First-principles data

crystal, symmetry, system, theory, remark, result
interstitial Cl in amorphous InGaZnO4 of low density (4.75 g/cm³), -, "charge -1, as a chloride ion, with Cl bonded to Zn at 2.42 Å, In at 2.66 Å", DFT-r2SCAN, a learned potential made the glass, "maximum harmonic wavenumber ν̃_max of the defect atoms, host held fixed 192 cm^-1; Bader charge of that Cl -0.67 e"
monoclinic hafnium dioxide, "P2₁/c, No. 14", "Zr substituting for Hf neighboring Ti substituting for Hf, charge -2, spin 1, about C1 symmetry, nucleus: O with 3 Hf at 2.10 to 2.19 Å and 1 Ti at 2.25 Å, 2.25 Å from the atom with the most spin", DFT-HSE06, "the sign means little, as η is near 1", ¹⁷O nuclear quadrupole coupling e²Qq/h -0.65 MHz; η_Q 0.90
clean (0001) surface of ruthenium, -, "band of the symmetric Ru-Mo stretch of Mo bonded to two Cl and four Ru (mixed with the symmetric Mo-Cl stretch of Cl bonded to Mo and Ru; one mode per cell) at the reacting site after the step MoCl3* → MoCl2* + Cl* (earlier: MoCl5 dissociates at its bond to Cl, then the fragment gives Cl to the face), 1.0 nm² cell", DFT-PBEsol, "other bonds also changed, which the equation doesn't show; the product may have lower forms", average bond length for the stretching mode 2.321 Å
the gas-phase ligand exchange RhF6 + SiH2I2 → RhF5I + SiH2FI, -, -, ωB97X-D3(BJ), spin-contaminated; a ground state's spin is unsure, d(Rh–I) of the new bond in the first product 2.68 Å; Mayer bond order between the newly bonded Rh and I atoms in the first product 0.68; charge on Rh in the first product from Hirshfeld population analysis 0.81 e
diamond cubic silicon, -, "Si interstitial neighboring As on a lattice site, net spin 1 μB at charge +2 and 0 μB at charge +1, in a metastable form at charge +1", HISS + one-dimensional multiphonon theory with HSE06 coupling, "one charge is never the lowest (negative U); it has rearranged away from the named sites; the pair isn't bound at some charges; from an extrapolated curve; such values missed their lab check badly, and real capture can be far faster", "direct nonradiative multiphonon hole capture cross section at room temperature, initial charge state +1 2.5e-17 cm²"
(110)-oriented molybdenum with 10.7 × 10¹⁴ chlorine atoms/cm² added to its bare surface, -, "recoil ejection of Cl from the surface, kick along the outward normal to the Cl atom, which has 1 Cl-Mo bond to the surface and is outermost, 0.84 nm² cell at 0 K", r2SCAN molecular dynamics, not checked against measurements, estimated outward kinetic energy of the ejected Cl atom after a recoil of 3.488 eV 0.15 eV; estimated outward kinetic energy of the ejected Cl atom after a recoil of 4.956 eV 1.59 eV
interstitial H in amorphous In-Ga-Zn oxide (In:Ga:Zn = 2:1:1), -, "mean over samples, Fermi level at the conduction band minimum, against ½H2", HSE06 (relaxed in HSE06), "a learned potential made the glass; the activation energy is too high, to judge by measurements", ΔE_f(min) + ΔE_m(long-range) for charge state +1 0.13 eV
"hydrogen interstitial defect in a-In-Zn-O, In/Zn = 1/1", -, mean over sites, HSE06 + transition-state theory with r2SCAN prefactors, "a learned potential made the glass; not checked against measurements; leaves out hops that are too fast for the theory, which lowers the mean", "common logarithm of the proton jump frequency in s⁻¹ from one O to another over the lowest barrier, charge state +1, at 400 °C 8.1"
Ga on As's site near the interface of Al2O3 on cation-terminated In0.5Ga0.5As(001), -, "2.6 Å into the In0.5Ga0.5As from interface 1, the upper cation-terminated (001) face of In0.5Ga0.5As against Al2O3, at a site bonded to 2 Ga + 2 In", DFT-HSE06, one site in one model; one charge is only metastable; includes a wider rearrangement of the stack; this method missed its lab check, "vertical charge transition level above the In₀.₅Ga₀.₅As VBM (charge -1 → -2) 1.34 eV; E_relax after vertical transition (-1 → -2) 0.39 eV; vertical charge transition level above the In₀.₅Ga₀.₅As VBM (charge -2 → -1) 0.61 eV; E_relax after vertical transition (-2 → -1) 0.34 eV; 1D configuration coordinate offset ΔQ, charge states -1/-2 4.4 amu^½ Å"
(101) face of α-cristobalite (SiO₂) bearing 4.9 single silanols (≡Si–OH) per square nanometre, -, "reaction Ge-O-H* + Sn(NMe2)4 → Ge-O-Sn(NMe2)3* + HNMe2 (next cycle's ligand exchange; following O-H* + GeCl4 → O-GeCl3* + HCl and then O-GeCl3* + H2O → O-GeCl2(OH)* + HCl and then O-GeCl2(OH)* + H2O → O-GeCl(OH)2* + HCl and then O-GeCl(OH)2* + H2O → O-Ge(OH)3* + HCl; the grafted Ge is bonded to one O of the surface), 1.63 nm² cell", transition-state theory on HSE06-D3(BJ)//r2SCAN+rVV10, r2SCAN+rVV10 missed its lab check on barriers; a lower path may exist, log10 of the rate constant (s⁻¹) for reaction from the adsorbed state at 100 °C 6.9; log10 of the rate constant (s⁻¹) for reaction from the adsorbed state at 200 °C 8.1; log10 of the rate constant (s⁻¹) for reaction from the adsorbed state at 300 °C 8.9; log10 of the rate constant (s⁻¹) for reaction from the adsorbed state at 400 °C 9.5
Br₂-induced Ge–Ge bond oxidation in a GeH₂(GeH₃)-GeH₃ cluster modeling elemental Ge under aqueous conditions, -, "3 further explicit waters, etchant at 1 mol/L, one-step oxidation", PBE0-D3(BJ)/SMD//B3LYP-D4, this method missed its lab check; the change with temperature is unreliable; ωB97M-V's barriers for Ge and SiGe are far above those from measured etch rates, log10 of the reaction rate per bond in 1/s from the Eyring equation at 80 °C with 1 M etchant 1.1
amorphous 3:2:1 indium-gallium-zinc oxide, -, "In atom (neighbours O at 2.02, 2.07, 2.18, 2.22, 2.30 and 2.50 Å; nearest metal In at 3.00 Å), defect-free, quenched sample 5", r2SCAN ΔSCF, not checked against measurements; a learned potential made the glass, In 3d XPS binding energy shift vs. the mean over In atoms in the defect-free film -0.10 eV